First-principles data

r2SCAN meta-GGA predicts that Pb substituting for Nb in Ta2NbN3 in P-6 (1 in 6) has a DOS within ~0.4 eV of EF of 0.172 states/eV per atom. WC predicts that the (001) surface of NbPt6Ni2 in C2/m (11.5 Å film) has a WF of 4.99 eV. DFT-LDA predicts that the (11-20) rhombohedral FeCo2Ni2 surface in R3m, rhombohedral (slab thickness = 7.4 Å) has a computed Eg of 0.00 eV. HSE06 hybrid DFT predicts that tetragonal LaTi2Ir2 in I4/mmm, tetragonal has a DOS within ~0.4 eV of EF of 0.753 states/eV per atom. r2SCAN meta-GGA predicts that a Ba substitutional on Sr in hexagonal SrRhAs in P6_3/mmc, hexagonal (1 of 8 replaced) has a cell parameter a of 4.189 Å, a lattice parameter c of 9.240 Å, a ⟨d⟩ from the doped site to its 12 NNs of 3.375 Å and a relative change in volume per atom of 1.265 %. r2SCAN+SOC predicts that a neutral vacant Si site (next to 2 Co, 4 Ni and 3 Pt) in monoclinic CoPt4Ni3Si4 in Pm, monoclinic (calculated in a cell of 24 atoms) has a DOS within ~0.4 eV of EF of 0.584 states/eV per atom. HISS gives the (11-20) trigonal MgSnCoF6 surface in P312, trigonal (slab thickness = 8.0 Å) a computed Eg of 5.56 eV. DFT (PBEsol) gives the (001) triclinic Au8ZnAl2 surface in P-1, triclinic (slab thickness = 6.6 Å) a WF of 4.82 eV. SG4 predicts that the (11-20) rhombohedral CsClF6 surface in R-3m, rhombohedral (slab thickness = 5.7 Å) (remark: doubtful: it includes the strain energy of another functional's geometry) has a surface energy per unit area of 0.04 J m⁻². HSE06 hybrid DFT predicts that the (001) orthorhombic Na3Ca2BiO6 surface in Fddd, orthorhombic (slab thickness = 10.0 Å) has a computed Eg (direct) of 3.155 eV. HSE06 hybrid DFT predicts that the (001) surface of OsAl2 in I4/mmm (12.4 Å film) has a computed Eg of 0.00 eV. TM predicts that a (001)-oriented film of TaSn (ca. 11 Å thick) has a WF of 4.09 eV.